Relaxed structures from a DFT study of Al(CH3CH(CH2)CH3)3 adsorbed on Al-terminated θ-CuAl2(001) precovered with 1.6 hfac per nm²

They can include metastable forms and reference structures, such as a clean host or a free molecule. Learned potentials proposed many of the starting structures, and made any amorphous part.

A slab (Al81C27Cu30F18H30O6), relaxed in rev-vdW-DF2 with the first 60 atoms held:
192
Lattice="13.5152 0 0 0 13.5152 0 0 0 30" pbc="T T F"
Al 2.275 0.068 6
Al 5.474 0.428 6
Al 13.447 2.275 6
Al 3.131 2.635 6
Al 7.681 2.771 6
Al 10.88 3.131 6
Al 5.338 4.978 6
Al 8.537 5.338 6
Al 13.087 5.474 6
Al 2.771 5.834 6
Al 10.744 7.681 6
Al 0.428 8.041 6
Al 4.978 8.177 6
Al 8.177 8.537 6
Al 2.635 10.384 6
Al 5.834 10.744 6
Al 10.384 10.88 6
Al 0.068 11.24 6
Al 8.041 13.087 6
Al 11.24 13.447 6
Cu 0 0 7.218
Cu 9.461 1.352 7.218
Cu 5.406 2.703 7.218
Cu 1.352 4.055 7.218
Cu 10.812 5.406 7.218
Cu 6.758 6.758 7.218
Cu 2.703 8.109 7.218
Cu 12.164 9.461 7.218
Cu 8.109 10.812 7.218
Cu 4.055 12.164 7.218
Al 3.987 0.924 8.435
Al 7.186 1.284 8.435
Al 11.736 1.419 8.435
Al 1.419 1.779 8.435
Al 9.393 3.627 8.435
Al 12.591 3.987 8.435
Al 3.627 4.122 8.435
Al 6.826 4.482 8.435
Al 1.284 6.33 8.435
Al 4.482 6.69 8.435
Al 9.033 6.826 8.435
Al 12.232 7.186 8.435
Al 6.69 9.033 8.435
Al 9.889 9.393 8.435
Al 0.924 9.529 8.435
Al 4.122 9.889 8.435
Al 12.096 11.736 8.435
Al 1.779 12.096 8.435
Al 6.33 12.232 8.435
Al 9.529 12.591 8.435
Cu 0 0 9.653
Cu 9.461 1.352 9.653
Cu 5.406 2.703 9.653
Cu 1.352 4.055 9.653
Cu 10.812 5.406 9.653
Cu 6.758 6.758 9.653
Cu 2.703 8.109 9.653
Cu 12.164 9.461 9.653
Cu 8.109 10.812 9.653
Cu 4.055 12.164 9.653
Al 5.462 0.427 10.81
Al 3.102 2.66 10.827
Al 7.663 2.801 10.778
Al 10.891 3.139 10.824
Al 5.271 4.996 10.79
Al 8.524 5.335 10.849
Al 4.952 8.178 10.806
Al 8.259 8.498 10.797
Al 2.582 10.409 10.773
Al 5.822 10.747 10.843
Al 10.443 11.011 10.804
Al 0.034 11.259 10.842
Al 7.998 13.13 10.753
Al 2.261 0.063 10.876
Al 13.445 2.266 10.861
Al 13.093 5.458 10.862
Al 2.742 5.837 10.931
Al 10.813 7.651 10.918
Al 0.411 8.031 10.863
Al 11.277 0.085 11.02
Cu 0.006 13.484 12.025
Cu 5.337 2.654 12.066
Cu 10.803 5.405 12.108
Cu 6.709 6.775 12.141
Cu 9.47 1.461 12.154
Cu 1.371 4.051 12.166
Cu 2.666 8.101 12.151
Cu 12.159 9.481 12.151
Cu 8.153 10.847 12.161
Cu 4.053 12.173 12.162
Al 6.591 9.135 12.993
Al 9.85 9.284 12.975
Al 3.9 0.902 13.072
Al 12.451 3.819 13.073
Al 1.018 9.742 13.065
Al 4.007 9.974 13.148
Al 6.41 12.442 13.088
Al 9.438 12.73 13.086
Al 7.229 1.484 13.208
Al 1.382 1.766 13.247
Al 9.113 3.726 13.156
Al 6.385 4.525 13.217
Al 1.139 6.359 13.18
Al 8.838 6.513 13.311
Al 12.175 7.212 13.41
Al 12.415 11.612 13.41
Al 4.61 7.323 13.454
Al 1.759 12.349 13.524
Al 3.52 3.59 13.558
Al 12.178 1.307 13.83
O 10.803 12.294 14.199
O 4.818 4.751 14.286
O 9.569 7.914 14.292
O 9.012 5.173 14.628
O 0.387 1.207 14.709
C 4.403 5.961 15.013
C 10.822 7.57 15.025
H 6.315 11.445 15.021
C 11.631 13.248 15.03
O 2.622 3.503 15.147
C 0.718 13.359 15.129
C 12.962 12.514 15.189
F 10.841 9.933 15.359
C 3.023 5.83 15.577
C 2.333 4.663 15.715
C 9.901 5.306 15.662
F 9.942 2.973 15.841
F 6.647 6.339 15.797
C 10.724 6.347 15.846
H 4.002 11.295 15.771
F 0.013 4.109 15.925
F 9.574 0.366 16.026
C 11.073 8.73 15.973
H 12.98 11.803 16.031
H 4.628 12.934 16.016
H 2.66 6.702 16.118
H 5.531 9.284 16.074
H 7.299 9.543 16.141
C 6.122 11.384 16.146
C 5.363 6.089 16.2
C 10.851 13.468 16.3
F 2.526 0.782 16.358
F 12.353 8.737 16.411
H 3.091 8.84 16.403
H 1.839 10.099 16.405
C 4.708 11.895 16.39
C 1.406 0.035 16.458
H 1.359 8.399 16.503
C 6.323 9.915 16.5
H 8.202 11.878 16.52
H 7.12 13.297 16.497
C 9.85 4.126 16.586
C 1.096 4.595 16.602
H 11.402 6.301 16.701
C 2.117 9.126 16.837
C 7.2 12.24 16.79
F 5.415 4.961 16.946
F 4.998 7.104 17.017
F 1.807 12.305 16.97
F 11.431 0.899 17.068
F 0.736 5.804 17.1
F 10.273 8.729 17.07
F 10.725 12.35 17.072
F 8.669 4.049 17.246
F 0.643 0.587 17.422
F 10.84 4.113 17.492
H 5.405 1.039 17.605
F 1.311 3.765 17.643
H 6.306 9.774 17.594
H 7.121 12.191 17.888
H 4.083 2.175 17.958
Al 3.835 11.827 18.201
C 4.986 1.706 18.377
C 2.191 9.188 18.368
H 5.725 2.501 18.565
H 0.678 10.749 18.621
H 2.306 8.145 18.726
H 0.024 9.095 18.661
H 4.319 9.412 18.654
C 3.404 10.001 18.867
C 0.881 9.718 18.957
H 2.651 0.326 19.154
C 3.602 13.358 19.451
H 6.39 13.109 19.62
C 4.669 0.934 19.661
H 3.352 10.057 19.971
H 0.924 9.73 20.056
C 5.937 0.348 20.285
H 4.266 1.67 20.384
H 3.379 12.89 20.429
H 6.697 1.124 20.466
H 5.717 13.37 21.244

A slab (Al81C27Cu30F18H30O6), relaxed in rev-vdW-DF2 with the first 60 atoms held:
192
Lattice="13.5152 0 0 0 13.5152 0 0 0 30" pbc="T T F"
Al 2.275 0.068 6
Al 5.474 0.428 6
Al 13.447 2.275 6
Al 3.131 2.635 6
Al 7.681 2.771 6
Al 10.88 3.131 6
Al 5.338 4.978 6
Al 8.537 5.338 6
Al 13.087 5.474 6
Al 2.771 5.834 6
Al 10.744 7.681 6
Al 0.428 8.041 6
Al 4.978 8.177 6
Al 8.177 8.537 6
Al 2.635 10.384 6
Al 5.834 10.744 6
Al 10.384 10.88 6
Al 0.068 11.24 6
Al 8.041 13.087 6
Al 11.24 13.447 6
Cu 0 0 7.218
Cu 9.461 1.352 7.218
Cu 5.406 2.703 7.218
Cu 1.352 4.055 7.218
Cu 10.812 5.406 7.218
Cu 6.758 6.758 7.218
Cu 2.703 8.109 7.218
Cu 12.164 9.461 7.218
Cu 8.109 10.812 7.218
Cu 4.055 12.164 7.218
Al 3.987 0.924 8.435
Al 7.186 1.284 8.435
Al 11.736 1.419 8.435
Al 1.419 1.779 8.435
Al 9.393 3.627 8.435
Al 12.591 3.987 8.435
Al 3.627 4.122 8.435
Al 6.826 4.482 8.435
Al 1.284 6.33 8.435
Al 4.482 6.69 8.435
Al 9.033 6.826 8.435
Al 12.232 7.186 8.435
Al 6.69 9.033 8.435
Al 9.889 9.393 8.435
Al 0.924 9.529 8.435
Al 4.122 9.889 8.435
Al 12.096 11.736 8.435
Al 1.779 12.096 8.435
Al 6.33 12.232 8.435
Al 9.529 12.591 8.435
Cu 0 0 9.653
Cu 9.461 1.352 9.653
Cu 5.406 2.703 9.653
Cu 1.352 4.055 9.653
Cu 10.812 5.406 9.653
Cu 6.758 6.758 9.653
Cu 2.703 8.109 9.653
Cu 12.164 9.461 9.653
Cu 8.109 10.812 9.653
Cu 4.055 12.164 9.653
Al 8.211 8.493 10.72
Al 0.102 11.246 10.726
Al 2.278 0.139 10.76
Al 3.136 2.677 10.816
Al 7.711 2.815 10.791
Al 5.36 4.989 10.843
Al 2.799 5.821 10.759
Al 10.75 7.661 10.795
Al 0.404 7.943 10.804
Al 5.791 10.669 10.811
Al 8.047 13.09 10.794
Al 5.483 0.438 10.858
Al 13.454 2.316 10.862
Al 10.899 3.131 10.915
Al 8.566 5.368 10.899
Al 4.956 8.132 10.921
Al 2.665 10.377 10.858
Al 10.381 10.938 10.922
Al 13.09 5.358 10.999
Al 11.245 13.483 10.992
Cu 10.85 5.421 12
Cu 5.41 2.716 12.144
Cu 6.767 6.742 12.144
Cu 2.702 8.15 12.14
Cu 12.128 9.465 12.092
Cu 8.055 10.763 12.117
Cu 4.036 12.169 12.142
Cu 13.478 0.16 12.181
Cu 9.489 1.363 12.181
Cu 1.379 4.005 12.192
Al 3.702 1.039 12.968
Al 9.744 9.125 12.963
Al 0.894 9.662 12.986
Al 1.697 12.198 13.032
Al 6.323 12.354 13.029
Al 7.219 1.334 13.122
Al 3.693 4.271 13.103
Al 6.938 4.437 13.104
Al 6.697 9.001 13.065
Al 1.59 6.248 13.176
Al 12.402 11.674 13.198
Al 12.068 7.329 13.264
Al 9.114 12.633 13.326
Al 11.689 1.519 13.416
Al 9.448 3.671 13.351
Al 9.109 6.581 13.446
Al 4.51 6.78 13.4
Al 3.794 10.101 13.444
Al 1.096 1.928 13.607
Al 12.222 4.197 13.79
O 0.151 6.729 14.171
O 5.289 9.322 14.281
O 11.566 12.019 14.686
O 10.494 4.345 14.756
C 12.798 5.792 14.971
C 4.918 8.075 15.014
F 10.204 9.644 15.022
O 2.828 10.217 14.972
C 10.202 12.073 15.032
O 11.242 1.422 15.148
C 10.197 5.744 15.086
C 11.484 6.558 15.055
F 7.29 8.05 15.2
H 5.268 12.49 15.186
H 13.489 1.951 15.459
Al 3.066 1.575 15.571
H 5.042 3.208 15.7
H 6.047 1.283 15.821
H 11.493 7.334 15.837
C 9.836 10.794 15.764
C 0.996 1.944 15.9
H 3.579 4.167 15.931
C 6.114 7.741 15.885
C 3.751 8.225 15.915
C 2.867 9.238 15.89
C 10.318 0.909 15.955
F 8.511 10.673 15.992
H 0.917 12.673 15.969
C 9.841 13.166 15.966
F 1.337 5.319 16.085
H 3.004 12.526 16.08
F 8.604 2.511 16.187
H 1.133 2.988 16.22
C 4.055 3.206 16.202
F 6.146 6.43 16.183
C 5.127 12.851 16.238
C 13.508 5.587 16.285
H 12.789 13.24 16.316
H 7.181 0.03 16.358
F 0.554 9.424 16.395
C 3.683 13.346 16.365
C 6.164 0.419 16.497
C 9.567 5.838 16.465
F 8.435 5.107 16.58
F 9.237 7.143 16.72
H 3.66 7.469 16.698
H 9.078 12.939 16.709
C 0.285 13.154 16.733
C 9.639 1.905 16.872
F 10.477 10.631 16.932
F 12.987 4.534 16.955
F 6.202 8.423 17.044
C 1.804 9.393 16.95
H 4.668 10.841 16.972
H 6.398 11.254 17.037
C 0.808 1.011 17.146
F 13.465 6.648 17.119
C 5.381 11.654 17.16
F 10.456 2.874 17.3
H 3.501 13.497 17.45
H 6.09 0.796 17.53
F 10.389 5.467 17.479
H 6.458 3.307 17.619
F 1.957 10.568 17.616
H 0.241 12.474 17.596
H 1.776 0.881 17.66
H 12.388 1.809 17.735
C 4.274 3.172 17.746
H 5.641 4.858 17.905
F 1.832 8.408 17.866
F 9.076 1.328 17.963
H 4.288 2.119 18.087
C 5.619 3.785 18.145
C 13.379 1.645 18.171
H 2.152 3.455 18.239
H 3.11 4.947 18.225
H 5.265 11.963 18.212
H 0.232 2.613 18.536
C 3.135 3.877 18.487
H 13.27 0.974 19.038
H 5.792 3.68 19.229
H 3.268 3.8 19.577

A slab (Al81C27Cu30F18H30O6), relaxed in rev-vdW-DF2 with the first 60 atoms held:
192
Lattice="13.5152 0 0 0 13.5152 0 0 0 30" pbc="T T F"
Al 2.275 0.068 6
Al 5.474 0.428 6
Al 13.447 2.275 6
Al 3.131 2.635 6
Al 7.681 2.771 6
Al 10.88 3.131 6
Al 5.338 4.978 6
Al 8.537 5.338 6
Al 13.087 5.474 6
Al 2.771 5.834 6
Al 10.744 7.681 6
Al 0.428 8.041 6
Al 4.978 8.177 6
Al 8.177 8.537 6
Al 2.635 10.384 6
Al 5.834 10.744 6
Al 10.384 10.88 6
Al 0.068 11.24 6
Al 8.041 13.087 6
Al 11.24 13.447 6
Cu 0 0 7.218
Cu 9.461 1.352 7.218
Cu 5.406 2.703 7.218
Cu 1.352 4.055 7.218
Cu 10.812 5.406 7.218
Cu 6.758 6.758 7.218
Cu 2.703 8.109 7.218
Cu 12.164 9.461 7.218
Cu 8.109 10.812 7.218
Cu 4.055 12.164 7.218
Al 3.987 0.924 8.435
Al 7.186 1.284 8.435
Al 11.736 1.419 8.435
Al 1.419 1.779 8.435
Al 9.393 3.627 8.435
Al 12.591 3.987 8.435
Al 3.627 4.122 8.435
Al 6.826 4.482 8.435
Al 1.284 6.33 8.435
Al 4.482 6.69 8.435
Al 9.033 6.826 8.435
Al 12.232 7.186 8.435
Al 6.69 9.033 8.435
Al 9.889 9.393 8.435
Al 0.924 9.529 8.435
Al 4.122 9.889 8.435
Al 12.096 11.736 8.435
Al 1.779 12.096 8.435
Al 6.33 12.232 8.435
Al 9.529 12.591 8.435
Cu 0 0 9.653
Cu 9.461 1.352 9.653
Cu 5.406 2.703 9.653
Cu 1.352 4.055 9.653
Cu 10.812 5.406 9.653
Cu 6.758 6.758 9.653
Cu 2.703 8.109 9.653
Cu 12.164 9.461 9.653
Cu 8.109 10.812 9.653
Cu 4.055 12.164 9.653
Al 5.461 0.433 10.813
Al 3.101 2.669 10.83
Al 7.662 2.804 10.773
Al 10.894 3.134 10.818
Al 5.271 5.002 10.789
Al 8.525 5.337 10.848
Al 4.959 8.187 10.801
Al 8.257 8.504 10.806
Al 2.584 10.409 10.773
Al 5.823 10.755 10.848
Al 10.442 11.005 10.806
Al 0.036 11.258 10.844
Al 7.999 13.13 10.759
Al 2.261 0.071 10.874
Al 13.447 2.265 10.859
Al 13.095 5.454 10.869
Al 2.74 5.837 10.93
Al 10.808 7.649 10.918
Al 0.413 8.025 10.854
Al 11.273 0.081 11.017
Cu 0 13.486 12.021
Cu 5.326 2.67 12.066
Cu 10.809 5.396 12.101
Cu 6.719 6.785 12.143
Cu 2.674 8.105 12.138
Cu 12.16 9.466 12.144
Cu 9.466 1.458 12.155
Cu 1.366 4.05 12.169
Cu 8.15 10.856 12.177
Cu 4.056 12.186 12.167
Al 6.59 9.156 13.013
Al 9.857 9.285 12.99
Al 3.897 0.921 13.076
Al 9.117 3.728 13.147
Al 12.445 3.796 13.074
Al 1.013 9.711 13.067
Al 6.418 12.499 13.094
Al 9.451 12.729 13.096
Al 7.232 1.549 13.231
Al 6.369 4.538 13.226
Al 1.16 6.365 13.183
Al 3.991 9.989 13.162
Al 1.375 1.758 13.25
Al 8.852 6.521 13.306
Al 12.188 7.188 13.395
Al 4.62 7.346 13.434
Al 12.418 11.589 13.398
Al 1.765 12.325 13.482
Al 3.493 3.601 13.583
Al 12.196 1.29 13.862
O 10.819 12.267 14.194
O 4.8 4.764 14.289
O 9.596 7.905 14.304
O 9.023 5.155 14.602
O 0.409 1.182 14.729
C 4.405 5.996 14.987
C 10.852 7.533 15.02
C 11.651 13.211 15.034
C 0.746 13.321 15.094
O 2.591 3.582 15.173
C 12.988 12.478 15.169
F 10.942 9.891 15.379
C 9.912 5.269 15.641
C 3.02 5.913 15.552
C 2.313 4.757 15.713
F 6.672 6.227 15.737
H 4.639 11.765 15.739
H 7.099 11.954 15.691
F 9.894 2.929 15.815
C 10.741 6.304 15.832
H 6.028 9.637 15.834
F 13.512 4.202 15.93
C 11.155 8.675 15.975
H 13.017 11.766 16.01
F 9.57 0.215 16.058
H 2.678 6.807 16.078
C 5.372 6.146 16.161
F 2.565 0.725 16.331
C 10.875 13.395 16.315
F 12.447 8.635 16.379
H 7.717 9.721 16.42
C 1.489 13.427 16.401
C 9.839 4.087 16.562
C 1.071 4.722 16.596
C 6.686 10.067 16.608
C 6.61 11.593 16.631
H 5.176 13.225 16.578
H 11.417 6.246 16.689
C 5.162 12.12 16.658
F 1.979 12.159 16.749
F 5.108 7.27 16.86
F 5.323 5.1 17.019
F 0.703 5.951 17.036
H 3.049 9.572 16.977
F 11.414 0.864 17.067
F 10.385 8.683 17.092
F 10.83 12.278 17.093
F 8.663 4.039 17.232
F 0.742 0.32 17.447
F 10.836 4.048 17.457
H 6.368 9.639 17.572
F 1.281 3.938 17.672
H 0.571 10.016 17.724
H 8.476 11.754 17.747
C 7.446 12.134 17.789
H 7.488 13.233 17.787
C 3.305 9.727 18.05
Al 3.89 11.628 18.141
H 4.21 9.11 18.202
H 1.968 8.123 18.613
C 0.872 9.949 18.78
H 7.014 11.815 18.753
H 5.741 0.621 18.907
C 2.177 9.164 18.933
H 2.668 0.14 19.072
H 4.494 1.853 19.194
H 0.977 10.977 19.163
H 0.05 9.47 19.334
C 3.293 12.889 19.566
C 5.142 1.112 19.688
H 2.592 12.32 20.203
H 5.835 1.654 20.349
C 2.608 9.097 20.401
C 4.31 0.093 20.47
H 3.517 8.487 20.52
H 5.793 12.006 20.51
H 2.825 10.103 20.794
H 1.82 8.655 21.029
H 3.746 0.66 21.237
C 5.196 12.61 21.217
H 4.592 11.911 21.816
H 5.902 13.114 21.893

A slab (Al81C27Cu30F18H30O6), relaxed in rev-vdW-DF2 with the first 60 atoms held:
192
Lattice="13.5152 0 0 0 13.5152 0 0 0 30" pbc="T T F"
Al 2.275 0.068 6
Al 5.474 0.428 6
Al 13.447 2.275 6
Al 3.131 2.635 6
Al 7.681 2.771 6
Al 10.88 3.131 6
Al 5.338 4.978 6
Al 8.537 5.338 6
Al 13.087 5.474 6
Al 2.771 5.834 6
Al 10.744 7.681 6
Al 0.428 8.041 6
Al 4.978 8.177 6
Al 8.177 8.537 6
Al 2.635 10.384 6
Al 5.834 10.744 6
Al 10.384 10.88 6
Al 0.068 11.24 6
Al 8.041 13.087 6
Al 11.24 13.447 6
Cu 0 0 7.218
Cu 9.461 1.352 7.218
Cu 5.406 2.703 7.218
Cu 1.352 4.055 7.218
Cu 10.812 5.406 7.218
Cu 6.758 6.758 7.218
Cu 2.703 8.109 7.218
Cu 12.164 9.461 7.218
Cu 8.109 10.812 7.218
Cu 4.055 12.164 7.218
Al 3.987 0.924 8.435
Al 7.186 1.284 8.435
Al 11.736 1.419 8.435
Al 1.419 1.779 8.435
Al 9.393 3.627 8.435
Al 12.591 3.987 8.435
Al 3.627 4.122 8.435
Al 6.826 4.482 8.435
Al 1.284 6.33 8.435
Al 4.482 6.69 8.435
Al 9.033 6.826 8.435
Al 12.232 7.186 8.435
Al 6.69 9.033 8.435
Al 9.889 9.393 8.435
Al 0.924 9.529 8.435
Al 4.122 9.889 8.435
Al 12.096 11.736 8.435
Al 1.779 12.096 8.435
Al 6.33 12.232 8.435
Al 9.529 12.591 8.435
Cu 0 0 9.653
Cu 9.461 1.352 9.653
Cu 5.406 2.703 9.653
Cu 1.352 4.055 9.653
Cu 10.812 5.406 9.653
Cu 6.758 6.758 9.653
Cu 2.703 8.109 9.653
Cu 12.164 9.461 9.653
Cu 8.109 10.812 9.653
Cu 4.055 12.164 9.653
Al 2.313 0.128 10.723
Al 10.946 3.113 10.727
Al 4.994 8.259 10.739
Al 5.53 0.414 10.791
Al 13.466 2.303 10.788
Al 3.165 2.66 10.832
Al 8.544 5.28 10.82
Al 2.845 5.817 10.76
Al 0.373 7.995 10.794
Al 10.391 10.903 10.801
Al 11.252 13.433 10.824
Al 7.687 2.726 10.897
Al 5.391 4.962 10.858
Al 13.081 5.45 10.896
Al 10.736 7.673 10.862
Al 8.149 8.559 10.882
Al 2.636 10.414 10.903
Al 0.077 11.258 10.916
Al 8.043 13.09 10.865
Al 5.84 10.799 10.968
Cu 0.018 0.033 12.088
Cu 9.495 1.365 12.096
Cu 5.476 2.685 12.092
Cu 1.415 4.117 12.143
Cu 10.863 5.392 12.107
Cu 2.63 8.109 12.055
Cu 4.11 12.17 12.144
Cu 6.838 6.695 12.168
Cu 12.195 9.469 12.194
Cu 7.991 10.845 12.314
Al 11.824 1.612 12.997
Al 1.505 1.848 13.044
Al 9.477 3.638 12.995
Al 1.185 6.42 13.017
Al 4.446 6.803 13.003
Al 9.879 9.444 13.032
Al 9.662 12.59 13.049
Al 4.098 0.965 13.1
Al 3.749 4.233 13.131
Al 0.954 9.621 13.056
Al 9.113 6.872 13.177
Al 6.513 8.913 13.208
Al 4.055 9.806 13.244
Al 1.992 12.683 13.248
Al 12.132 11.799 13.301
Al 7.263 1.27 13.353
Al 12.712 4.05 13.375
Al 6.587 4.564 13.354
Al 11.806 7.343 13.461
Al 6.235 12.339 13.562
O 8.071 3.831 14.236
O 13.298 6.629 14.327
O 5.352 4.393 14.741
O 10.492 6.979 14.822
O 3.198 10.053 14.775
H 7.035 7.729 14.926
C 1.815 10.305 14.854
C 7.783 2.581 14.983
C 13.048 5.343 15.032
Al 7.803 10.525 14.955
O 12.783 12.121 15.006
C 1.638 11.792 15.18
F 1.91 5.393 15.296
H 4.903 11.263 15.279
F 10.115 2.962 15.413
C 0.421 12.416 15.481
F 9.432 0.905 15.587
H 4.883 6.891 15.625
C 7.086 8.643 15.557
C 5.864 11.714 15.586
C 5.556 3.496 15.741
C 9.038 2.197 15.788
C 10.732 6.043 15.794
H 11.069 10.94 15.783
H 2.479 12.18 15.765
C 6.63 2.702 15.881
F 3.297 2.9 15.934
C 0.728 5.08 15.933
C 11.858 5.321 15.896
F 1.704 8.183 15.931
H 5.11 0.189 16.036
C 1.313 9.474 16.038
H 8.044 8.453 16.082
F 13.466 9.485 16.122
H 9.009 12.392 16.089
F 8.409 5.734 16.178
H 6.249 10.9 16.232
F 1.575 0.837 16.305
F 12.905 0.912 16.274
F 0.772 3.776 16.288
H 5.105 9.263 16.261
C 9.01 11.315 16.308
H 10.174 8.763 16.405
C 0.448 0.096 16.454
C 5.28 7.184 16.614
C 5.909 8.575 16.573
C 5.515 12.84 16.601
H 6.629 2.039 16.739
C 4.372 3.361 16.656
H 11.908 4.596 16.71
C 10.43 10.891 16.68
C 9.622 5.858 16.803
H 7.548 0.127 16.861
H 6.011 6.418 16.918
F 8.919 2.324 17.125
F 0.736 5.8 17.08
H 3.612 11.812 17.079
F 3.984 4.531 17.209
C 10.465 9.464 17.197
F 1.779 9.92 17.24
H 8.396 11.215 17.223
H 4.434 7.16 17.317
H 11.024 12.886 17.361
H 11.467 9.176 17.546
C 6.691 13.31 17.453
F 9.806 4.762 17.565
C 4.432 12.342 17.576
F 4.574 2.482 17.662
F 9.484 6.896 17.664
C 11.002 11.849 17.727
F 0.432 13.175 17.736
C 6.37 8.963 17.983
H 9.766 9.341 18.041
H 6.832 9.962 18.026
H 12.023 11.559 18.017
H 6.377 0.608 18.125
H 7.041 12.491 18.099
H 4.011 13.18 18.153
H 4.872 11.628 18.291
H 7.118 8.242 18.351
H 10.379 11.828 18.637
H 5.519 8.959 18.68

A slab (Al81C27Cu30F18H30O6), relaxed in rev-vdW-DF2 with the first 60 atoms held:
192
Lattice="13.5152 0 0 0 13.5152 0 0 0 35" pbc="T T F"
Al 2.275 0.068 6
Al 5.474 0.428 6
Al 13.447 2.275 6
Al 3.131 2.635 6
Al 7.681 2.771 6
Al 10.88 3.131 6
Al 5.338 4.978 6
Al 8.537 5.338 6
Al 13.087 5.474 6
Al 2.771 5.834 6
Al 10.744 7.681 6
Al 0.428 8.041 6
Al 4.978 8.177 6
Al 8.177 8.537 6
Al 2.635 10.384 6
Al 5.834 10.744 6
Al 10.384 10.88 6
Al 0.068 11.24 6
Al 8.041 13.087 6
Al 11.24 13.447 6
Cu 0 0 7.218
Cu 9.461 1.352 7.218
Cu 5.406 2.703 7.218
Cu 1.352 4.055 7.218
Cu 10.812 5.406 7.218
Cu 6.758 6.758 7.218
Cu 2.703 8.109 7.218
Cu 12.164 9.461 7.218
Cu 8.109 10.812 7.218
Cu 4.055 12.164 7.218
Al 3.987 0.924 8.435
Al 7.186 1.284 8.435
Al 11.736 1.419 8.435
Al 1.419 1.779 8.435
Al 9.393 3.627 8.435
Al 12.591 3.987 8.435
Al 3.627 4.122 8.435
Al 6.826 4.482 8.435
Al 1.284 6.33 8.435
Al 4.482 6.69 8.435
Al 9.033 6.826 8.435
Al 12.232 7.186 8.435
Al 6.69 9.033 8.435
Al 9.889 9.393 8.435
Al 0.924 9.529 8.435
Al 4.122 9.889 8.435
Al 12.096 11.736 8.435
Al 1.779 12.096 8.435
Al 6.33 12.232 8.435
Al 9.529 12.591 8.435
Cu 0 0 9.653
Cu 9.461 1.352 9.653
Cu 5.406 2.703 9.653
Cu 1.352 4.055 9.653
Cu 10.812 5.406 9.653
Cu 6.758 6.758 9.653
Cu 2.703 8.109 9.653
Cu 12.164 9.461 9.653
Cu 8.109 10.812 9.653
Cu 4.055 12.164 9.653
Al 5.458 0.434 10.814
Al 3.102 2.666 10.83
Al 7.663 2.812 10.769
Al 10.902 3.129 10.814
Al 5.271 5.004 10.794
Al 0.41 8.015 10.849
Al 4.965 8.195 10.789
Al 8.259 8.501 10.81
Al 2.578 10.413 10.768
Al 5.824 10.754 10.844
Al 10.442 11.006 10.804
Al 0.032 11.262 10.848
Al 7.998 13.129 10.753
Al 2.257 0.067 10.879
Al 13.459 2.26 10.865
Al 8.529 5.339 10.851
Al 13.095 5.445 10.878
Al 2.739 5.834 10.932
Al 10.811 7.64 10.922
Al 11.274 0.084 11.02
Cu 13.511 13.491 12.032
Cu 9.461 1.46 12.148
Cu 5.328 2.673 12.073
Cu 10.813 5.386 12.109
Cu 6.724 6.784 12.143
Cu 2.668 8.108 12.126
Cu 12.159 9.458 12.139
Cu 1.372 4.04 12.177
Cu 8.156 10.849 12.173
Cu 4.051 12.183 12.168
Al 6.588 9.157 13.02
Al 9.863 9.28 12.995
Al 3.884 0.92 13.067
Al 9.115 3.727 13.147
Al 12.446 3.77 13.076
Al 1.005 9.702 13.057
Al 6.415 12.483 13.072
Al 9.439 12.734 13.092
Al 7.231 1.531 13.21
Al 6.367 4.545 13.239
Al 1.175 6.356 13.189
Al 3.986 9.985 13.156
Al 1.374 1.749 13.292
Al 8.856 6.516 13.314
Al 12.202 7.183 13.395
Al 4.608 7.33 13.39
Al 12.401 11.582 13.394
Al 1.752 12.305 13.486
Al 3.511 3.599 13.59
Al 12.217 1.276 13.914
O 10.804 12.264 14.186
O 4.813 4.767 14.327
O 9.61 7.898 14.305
O 9.025 5.158 14.615
O 0.427 1.143 14.775
C 4.383 6.019 14.967
C 10.869 7.53 15.02
C 11.636 13.189 15.051
C 0.742 13.267 15.115
O 2.593 3.58 15.172
C 12.969 12.445 15.178
F 10.926 9.888 15.369
C 2.992 5.922 15.515
C 9.925 5.269 15.645
C 2.301 4.757 15.696
F 6.634 6.293 15.744
F 9.894 2.928 15.817
C 10.759 6.301 15.831
F 13.511 4.167 15.926
H 2.634 6.815 16.03
C 11.166 8.68 15.972
H 12.989 11.719 16.006
F 9.542 0.192 16.063
C 5.326 6.275 16.143
F 2.67 0.485 16.316
C 10.843 13.353 16.329
F 12.465 8.669 16.362
C 1.513 13.288 16.417
C 9.857 4.086 16.566
C 1.061 4.72 16.581
H 11.439 6.24 16.683
F 5.061 7.481 16.706
F 1.861 12.012 16.769
F 0.673 5.953 16.992
F 11.384 0.804 17.104
F 5.24 5.337 17.113
F 10.411 8.678 17.095
F 10.771 12.224 17.083
F 8.69 4.049 17.252
F 10.866 4.039 17.447
F 0.824 0.296 17.46
F 1.288 3.964 17.672
H 5.422 12.878 18.624
H 3.686 13.157 18.907
H 5.113 10.314 19.12
H 3.376 10.681 19.279
C 4.667 13.084 19.401
H 4.901 0.55 19.84
C 4.329 10.63 19.832
H 9.423 8.602 20.016
H 8.181 9.864 20.184
H 6.844 11.75 20.434
C 4.687 11.979 20.465
H 4.226 9.838 20.593
C 9.001 9.348 20.71
H 9.783 10.094 20.92
H 7.801 6.85 21.018
H 6.567 8.115 21.166
C 6.046 11.903 21.187
H 3.905 12.217 21.211
H 6.278 12.889 21.641
C 7.426 7.644 21.683
C 8.505 8.684 21.997
H 9.366 8.143 22.437
H 7.043 7.168 22.6
Al 6.235 10.545 22.617
C 7.995 9.717 23.027
H 8.762 10.501 23.166
H 4.307 9.038 23.429
H 3.847 10.732 23.568
C 4.689 10.031 23.738
H 7.894 9.222 24.011
H 6.622 11.525 25.132
C 5.033 10.012 25.239
H 5.781 9.214 25.414
H 4.99 12.184 25.439
C 5.668 11.343 25.662
H 3.361 8.735 25.832
H 3.036 10.479 25.966
C 3.809 9.703 26.106
H 5.893 11.371 26.739
H 4.066 9.67 27.178
